Computed values

| Crystal | Symmetry | Case | Method | Result |
|---|---|---|---|---|
| AuCu7Sn8 | P2/m, monoclinic | - | HSE06 hybrid DFT | electronic density of states near the Fermi level (within about 0.4 eV) 0.278 states/eV per atom |
| D022 NbAl3 | - | tin-on-aluminum substitution (SnAl) (site 2 of 2), 1 in 27 | MACE-MPA-0 (machine-learned potential) | substitutional energy 0.98 eV |
| Y3NiAl3Ge2 | P31m, trigonal | gallium-on-germanium substitution (GaGe), 1 in 6 | r²SCAN+SOC | electronic density of states near the Fermi level (within about 0.4 eV) 0.414 states/eV per atom |
| ordered Cs0.5K0.5O4Br0.5Cl0.5 | R3m, rhombohedral | - | DFT (PBEsol) | isotropic shear modulus μ (Hill approximation) 5.49 GPa; E_Hill 14.65 GPa; Γ-point frequency of the computational cell's topmost phonon branch 1070 1/cm; CsKO8Cl2–CsKO8Br2 mixing energy (R-3m endmembers as reference) 1.138 meV/atom; νH 0.334; longitudinal acoustic velocity (polycrystalline average) 2.616 km s⁻¹ |
| TiNbO4 | Pmma, orthorhombic | neutral missing niobium atom (VNb), 24-atom cell | r²SCAN+D3(BJ)-ATM | electronic density of states near the Fermi level (within about 0.4 eV) 0.105 states/eV per atom; spin polarization ratio near the Fermi energy -99.17 %; cell spin magnetic moment 1 μ_B; largest local magnetic moment (spin contribution) 0.384 μ_B |
| ordered Hf0.5Zr0.5Si | Amm2, orthorhombic | - | optB88-vdW | electronic density of states near the Fermi level (within about 0.4 eV) 0.321 states/eV per atom |
| Ca3GaO | Pm-3m, cubic | indium-on-gallium substitution (InGa), 1 in 8 | DFT (PBEsol) | electronic density of states near the Fermi level (within about 0.4 eV) 0.563 states/eV per atom |
| β-Ba2TiO4 | - | strontium-on-barium substitution (SrBa) (6-fold site), 1 in 8 | HSE06 hybrid DFT | length of lattice vector a 6.143 Å; unit-cell edge length b 7.634 Å; cell length c 11.84 Å; average nearest-neighbor distance at the 6-coordinate dopant site 2.704 Å; change in cell volume per atom -1.094 % |
| Pd2B | Pnnm, orthorhombic | molybdenum-on-palladium substitution (MoPd), 1 in 16 | r²SCAN+SOC | electronic density of states near the Fermi level (within about 0.4 eV) 0.338 states/eV per atom |
| Tl2O6BrCl | R3m | - | DFT (PBEsol) | polycrystalline shear wave velocity 1.290 km s⁻¹; ΘD (elastic) 165.1 K |
| IrGaGe2 | Cmcm | (110) surface, 10.7 Å film | r2SCAN meta-GGA | specific surface energy 1.23 J m⁻² |
| VMo4Ge3 | C2/c | neutral Mo vacancy, 32-atom cell, from the pure elements | r2SCAN meta-GGA | defect formation enthalpy ΔHf 1.20 eV |
| NaLiMnI2Br2 | C2, monoclinic | - | PBE0-1/3 | computed energy gap 5.85 eV |
| ZrTiCu | I4mm, tetragonal | (110)-oriented surface, 8.6 Å film | DFT (PBEsol) | WF 3.92 eV |
| MgRh2PtB | P4/mmm | - | SOGGA11 | electronic density of states near the Fermi level (within about 0.4 eV) 0.638 states/eV per atom |
| TaNb2WC3 | R3m | - | PBEsol+DMFT | largest paramagnetic-state d-shell local moment at long times 0.107 μ_B; largest instantaneous d-shell magnetic moment 1.676 μ_B |